Simulation summary

[r2SCAN meta-GGA] Ba3FeSn2O9 in P-3m1: density of states within about 0.4 eV of the Fermi level = 0.111 states/eV per atom, spin polarisation near the Fermi level = 83.74 %, largest spin moment on one atom = 3.519 μB
[DFT (PBEsol)] BaPb3 in R-3m, #166, +2.25% uniaxial strain along [0001]: density of states within about 0.4 eV of the Fermi level = 0.503 states/eV per atom, uniaxial stress, positive in tension = 1.288 GPa
[r2SCAN+D3(BJ)] TiWS2Se2 in P-3m1, #164, on the lattice of NbWS2Se2: density of states within about 0.4 eV of the Fermi level = 0.248 states/eV per atom, shear modulus (Hill average) = 29.71 GPa, Young's modulus (Hill average) = 74.43 GPa, elastic constant C11 = 181.2 GPa, elastic constant C12 = 54.17 GPa, elastic constant C13 = 8.29 GPa
[r2SCAN+D3(BJ)] TaNbS4 in P-3m1, #164, -2% biaxial strain in the (0001) plane: density of states within about 0.4 eV of the Fermi level = 0.625 states/eV per atom, energy relative to the unstrained cell = 13.35 meV/atom, mean in-plane stress, positive in tension = -5.857 GPa
[OFR2] NbMoAl6 in Cmmm, #65: density of states within about 0.4 eV of the Fermi level = 0.352 states/eV per atom
[r2SCAN meta-GGA] La2CoIr3B4C2 in C222, #21 (remark: doubtful): density of states within about 0.4 eV of the Fermi level = 0.537 states/eV per atom
[DFT (PBEsol)] Cr3FeCo4 in P2_1/m, #11: density of states within about 0.4 eV of the Fermi level = 1.075 states/eV per atom, energy relative to the Fmm2 order = 0.758 meV/atom
[TASK] Cd6Se5Te in P-3m1: density of states within about 0.4 eV of the Fermi level = 0.083 states/eV per atom
[HSE06 hybrid DFT] Co3Si in Pm-3m, #221, spins ferromagnetic: density of states within about 0.4 eV of the Fermi level = 0.285 states/eV per atom, spin polarisation near the Fermi level = -14.10 %, largest spin moment on one atom = 1.752 μB
[DFT (PBEsol)] Ba3SrTa4Ir4 in I4mm: density of states within about 0.4 eV of the Fermi level = 0.859 states/eV per atom
[OFR2] Ti5Co6Ni in Immm, #71, +1.5% shear strain between [010] and [100]: density of states within about 0.4 eV of the Fermi level = 0.786 states/eV per atom
[DFT-LDA] Ir2In5 in C2/c: density of states within about 0.4 eV of the Fermi level = 0.296 states/eV per atom
[DFT (PBEsol)] Mo4MnGaSe8 in F-43m, -3% biaxial strain in the (111) plane, other dimensions held: density of states within about 0.4 eV of the Fermi level = 0.455 states/eV per atom, spin polarisation near the Fermi level = -61.82 %, largest spin moment on one atom = 2.382 μB, energy relative to the unstrained cell = 26.05 meV/atom, mean in-plane stress, positive in tension = -7.494 GPa
[r2SCAN meta-GGA] AgCu2GaS4 in Pmn21, -2% uniaxial strain along [001]: density of states within about 0.4 eV of the Fermi level = 0.672 states/eV per atom, energy relative to the unstrained cell = 2.374 meV/atom, uniaxial stress, positive in tension = -1.975 GPa
[r2SCAN meta-GGA] FeZn6 in Fm-3m, #225, no spin: density of states within about 0.4 eV of the Fermi level = 0.433 states/eV per atom, energy relative to the ferromagnetic start = 349.0 meV per Fe atom
[r2SCAN meta-GGA] LuCu6Se8 in Fm-3m: density of states within about 0.4 eV of the Fermi level = 0.328 states/eV per atom